Computed values

* amorphous In-Zn-O with In:Zn = 5:1, In atom (bonded to 6 O; 3.93 Å from the defect) at interstitial H (charge -1; as H on metal; nearest metals In at 1.9 Å, In at 1.9 Å, In at 2.1 Å, In at 3.0 Å and In at 3.2 Å): HSE06 on r²SCAN geometries (remark: such values missed their lab check, which had only other elements; a learned potential made the glass; usually not the lowest form at this charge) quadrupole coupling C_Q of ¹¹⁵In 213 MHz
* non-crystalline In–Ga–Zn oxide with [In]:[Ga]:[Zn] = 1:3:2, In atom (neighbours O at 2.09, 2.17, 2.21 and 2.30 Å; H at 1.80 Å; nearest metal Zn at 3.01 Å; 1.8 Å from the defect) at interstitial H (charge -1; as H on metal; nearest metals In at 1.8 Å, Zn at 2.2 Å, Zn at 2.9 Å, Zn at 2.9 Å and Ga at 3.1 Å): r2SCAN meta-GGA (remark: such values missed their lab check, which had only other elements; a learned potential made the glass; usually not the lowest form at this charge; includes a lasting rearrangement of the glass) quadrupole coupling C_Q of ¹¹⁵In -318 MHz, field-gradient asymmetry η 0.87
* amorphous In-Ga oxide (In:Ga = 3:1), In atom (neighbours O at 2.00, 2.01, 2.13, 2.14 and 2.55 Å; nearest metal Ga at 3.24 Å; 3.0 Å from the defect) at an O vacancy (charge +2; the missing O was bonded to 4 In; nearest metals In at 2.3 Å, In at 2.3 Å, In at 2.5 Å, In at 3.0 Å and In at 3.2 Å): LAK on r²SCAN geometries (remark: such values missed their lab check, which had only other elements; a learned potential made the glass; includes a lasting rearrangement of the glass) quadrupole coupling C_Q of ¹¹⁵In -410 MHz, field-gradient asymmetry η 0.36
* amorphous In-Zn-O with In:Zn = 1:2, In atom (bonded to 5 O; to 6 O without the defect; 2.93 Å from the defect) at an O vacancy (charge 0; the missing O was bonded to 4 In; nearest metals In at 1.7 Å, In at 1.8 Å, In at 2.5 Å, Zn at 2.9 Å and In at 2.9 Å): HSE06 on r²SCAN geometries (remark: such values missed their lab check, which had only other elements; a learned potential made the glass; includes a lasting rearrangement of the glass) quadrupole coupling C_Q of ¹¹⁵In 220 MHz
* non-crystalline In–Ga–Zn oxide with [In]:[Ga]:[Zn] = 1:1:2, In atom (bonded to 5 O at 2.08 to 2.27 Å), pristine structure from quench run 4: r²SCAN with semicore states (remark: such values missed their lab check, which had only other elements; a learned potential made the glass) quadrupole coupling C_Q of ¹¹⁵In -125 MHz
* amorphous In2O3, In atom (neighbours O at 2.04, 2.06, 2.09 and 2.10 Å; nearest metal In at 3.29 Å; 2.84 Å from the defect) at interstitial H (charge +1; as a hydroxyl; nearest metals In at 2.7 Å, In at 2.8 Å, In at 3.1 Å, In at 3.2 Å and In at 3.2 Å): LAK on r²SCAN geometries (remark: such values missed their lab check, which had only other elements; a learned potential made the glass; includes a lasting rearrangement of the glass) quadrupole coupling C_Q of ¹¹⁵In -226 MHz, field-gradient asymmetry η 0.55
* non-crystalline In–Ga–Zn oxide with [In]:[Ga]:[Zn] = 5:1:6, In atom (bonded to 6 O; 2.70 Å from the defect) at interstitial H (charge -1; as a hydroxyl; nearest metals In at 2.6 Å, In at 2.7 Å, In at 2.7 Å, Zn at 2.8 Å and Ga at 2.9 Å): HSE06 on r²SCAN geometries (remark: such values missed their lab check, which had only other elements; a learned potential made the glass; metals trap two of the electrons, and in HSE06 such forms are almost never as stable as charge +1; includes a lasting rearrangement of the glass) quadrupole coupling C_Q of ¹¹⁵In 165 MHz
* non-crystalline In–Ga–Zn oxide with [In]:[Ga]:[Zn] = 3:2:1, In atom (bonded to 6 O at 2.11 to 2.39 Å), pristine structure from quench run 2: HSE06 on r²SCAN geometries (remark: such values missed their lab check, which had only other elements; a learned potential made the glass) quadrupole coupling C_Q of ¹¹⁵In -164 MHz
* non-crystalline In–Ga–Zn oxide with [In]:[Ga]:[Zn] = 5:1:3, In atom (bonded to 5 O at 2.10 to 2.17 Å), pristine structure from quench run 4: r2SCAN meta-GGA (remark: such values missed their lab check, which had only other elements; a learned potential made the glass) quadrupole coupling C_Q of ¹¹⁵In 232 MHz, field-gradient asymmetry η 0.26
* InGaZnO4 in the amorphous phase, In atom (bonded to 6 O; 3.10 Å from the defect) at interstitial H (charge +1; as a hydroxyl; nearest metals Ga at 2.4 Å, Zn at 2.5 Å, In at 2.7 Å, Ga at 2.8 Å and In at 3.1 Å): LAK on r²SCAN geometries (remark: such values missed their lab check, which had only other elements; a learned potential made the glass) quadrupole coupling C_Q of ¹¹⁵In -238 MHz
* non-crystalline In–Ga–Zn oxide with [In]:[Ga]:[Zn] = 10:1:1, In atom (bonded to 5 O; 3.61 Å from the defect) at an O vacancy holding one H (charge +1; as H on metal; the missing O was bonded to 3 In; nearest metals In at 1.8 Å, In at 2.2 Å, In at 2.3 Å, In at 3.2 Å and In at 3.6 Å): HSE06 on r²SCAN geometries (remark: such values missed their lab check, which had only other elements; a learned potential made the glass) quadrupole coupling C_Q of ¹¹⁵In -258 MHz
* non-crystalline In–Ga–Zn oxide with [In]:[Ga]:[Zn] = 1:2:1, In atom (bonded to 5 O; 3.55 Å from the defect) at an O vacancy holding one H (charge -1; as H on metal; the missing O was bonded to 1 In, 2 Ga and 1 Zn; nearest metals Ga at 1.8 Å, In at 2.0 Å, In at 2.2 Å, Zn at 2.5 Å and In at 3.2 Å): r2SCAN meta-GGA (remark: such values missed their lab check, which had only other elements; a learned potential made the glass; the structure isn't a minimum in HSE06; metals trap two of the electrons, and in HSE06 such forms are almost never as stable as charge +1) quadrupole coupling C_Q of ¹¹⁵In 314 MHz, field-gradient asymmetry η 0.43
* non-crystalline In–Ga–Zn oxide with [In]:[Ga]:[Zn] = 3:1:1, In atom (bonded to 6 O; 3.77 Å from the defect) at an O vacancy holding one H (charge -1; as H on metal; the missing O was bonded to 2 In and 1 Ga; nearest metals Ga at 1.9 Å, In at 2.2 Å, In at 2.5 Å, In at 3.5 Å and In at 3.7 Å): r2SCAN meta-GGA (remark: such values missed their lab check, which had only other elements; a learned potential made the glass; it may ionize in a larger cell; metals trap two of the electrons, and in HSE06 such forms are almost never as stable as charge +1) quadrupole coupling C_Q of ¹¹⁵In 211 MHz, field-gradient asymmetry η 0.09
* amorphous In-Ga-O with In:Ga = 2:1, In atom (bonded to 5 O; 3.19 Å from the defect) at interstitial H (charge +1; as a hydroxyl; nearest metals Ga at 2.4 Å, In at 2.7 Å, Ga at 2.8 Å, Ga at 3.0 Å and In at 3.2 Å): r2SCAN meta-GGA (remark: such values missed their lab check, which had only other elements; a learned potential made the glass) quadrupole coupling C_Q of ¹¹⁵In -207 MHz, field-gradient asymmetry η 0.81
* non-crystalline In–Ga–Zn oxide with [In]:[Ga]:[Zn] = 2:1:2, In atom (bonded to 4 O at 2.03 to 2.08 Å), pristine structure from quench run 4: r²SCAN with semicore states (remark: such values missed their lab check, which had only other elements; a learned potential made the glass) quadrupole coupling C_Q of ¹¹⁵In -199 MHz
* non-crystalline In–Ga–Zn oxide with [In]:[Ga]:[Zn] = 3:1:2, In atom (bonded to 6 O; 3.58 Å from the defect) at an O vacancy holding one H (charge +1; as H on metal; the missing O was bonded to 3 In and 1 Zn; nearest metals Zn at 2.0 Å, In at 2.2 Å, In at 2.5 Å, In at 2.5 Å and In at 3.6 Å): HSE06 on r²SCAN geometries (remark: such values missed their lab check, which had only other elements; a learned potential made the glass) quadrupole coupling C_Q of ¹¹⁵In 191 MHz
* non-crystalline In–Ga–Zn oxide with [In]:[Ga]:[Zn] = 4:2:3, In atom (with a share of the trapped electrons; neighbours O at 2.11, 2.19, 2.21 and 2.26 Å; nearest metal In at 2.83 Å; 3.32 Å from the defect) at interstitial H (charge -1; as a hydroxyl; nearest metals Ga at 2.4 Å, Zn at 2.6 Å, Zn at 2.8 Å, In at 2.9 Å and Ga at 3.0 Å): r2SCAN meta-GGA (remark: such values missed their lab check, which had only other elements; a learned potential made the glass; metals trap two of the electrons, and in HSE06 such forms are almost never as stable as charge +1) quadrupole coupling C_Q of ¹¹⁵In -318 MHz, field-gradient asymmetry η 0.59
* non-crystalline In–Ga–Zn oxide with [In]:[Ga]:[Zn] = 2:3:1, In atom (bonded to 6 O at 2.05 to 2.27 Å), pristine structure from quench run 2: r2SCAN meta-GGA (remark: such values missed their lab check, which had only other elements; a learned potential made the glass) quadrupole coupling C_Q of ¹¹⁵In 219 MHz, field-gradient asymmetry η 0.48
* non-crystalline In–Ga–Zn oxide with [In]:[Ga]:[Zn] = 2:2:1, In atom (bonded to 5 O; 2.35 Å from the defect) at interstitial H (charge +1; as a hydroxyl; nearest metals In at 2.3 Å, In at 2.6 Å, In at 2.7 Å, In at 2.7 Å and Ga at 3.0 Å): LAK on r²SCAN geometries (remark: such values missed their lab check, which had only other elements; a learned potential made the glass; includes a lasting rearrangement of the glass) quadrupole coupling C_Q of ¹¹⁵In 99 MHz
* amorphous In-Zn-O with In:Zn = 1:5, In atom (bonded to 6 O; 3.77 Å from the defect) at an O vacancy (charge 0; the missing O was bonded to 1 In and 3 Zn; nearest metals Zn at 1.7 Å, Zn at 1.8 Å, Zn at 2.1 Å, In at 2.2 Å and Zn at 2.9 Å): LAK on r²SCAN geometries (remark: such values missed their lab check, which had only other elements; a learned potential made the glass; it may ionize in a larger cell; the sign means little, as η is near 1) quadrupole coupling C_Q of ¹¹⁵In 200 MHz
* non-crystalline In–Ga–Zn oxide with [In]:[Ga]:[Zn] = 1:3:6, In atom (bonded to 5 O at 2.08 to 2.63 Å), pristine structure from quench run 2: r²SCAN with semicore states (remark: such values missed their lab check, which had only other elements; a learned potential made the glass) quadrupole coupling C_Q of ¹¹⁵In 278 MHz
* non-crystalline In–Ga–Zn oxide with [In]:[Ga]:[Zn] = 2:1:1, In atom (bonded to 5 O; 3.41 Å from the defect) at interstitial H (charge -1; as H on metal; nearest metals In at 1.7 Å, Zn at 2.3 Å, Ga at 3.0 Å, In at 3.4 Å and In at 3.4 Å): r2SCAN meta-GGA (remark: such values missed their lab check, which had only other elements; a learned potential made the glass; usually not the lowest form at this charge; the sign means little, as η is near 1) quadrupole coupling C_Q of ¹¹⁵In -92 MHz, field-gradient asymmetry η 0.94
* non-crystalline In–Ga–Zn oxide with [In]:[Ga]:[Zn] = 4:1:1, In atom (bonded to 5 O; 3.35 Å from the defect) at interstitial H (charge -1; as a hydroxyl; nearest metals In at 2.3 Å, Zn at 2.4 Å, In at 2.6 Å, In at 2.7 Å and In at 3.4 Å): LAK on r²SCAN geometries (remark: such values missed their lab check, which had only other elements; a learned potential made the glass; it may ionize in a larger cell; metals trap two of the electrons, and in HSE06 such forms are almost never as stable as charge +1; includes a lasting rearrangement of the glass) quadrupole coupling C_Q of ¹¹⁵In 430 MHz
* amorphous In-Zn-O with In:Zn = 1:1, In atom (bonded to 6 O; 3.02 Å from the defect) at interstitial H (charge -1; as H on metal; nearest metals In at 1.8 Å, In at 2.0 Å, In at 2.9 Å, In at 2.9 Å and In at 3.0 Å): LAK on r²SCAN geometries (remark: such values missed their lab check, which had only other elements; a learned potential made the glass; usually not the lowest form at this charge) quadrupole coupling C_Q of ¹¹⁵In -200 MHz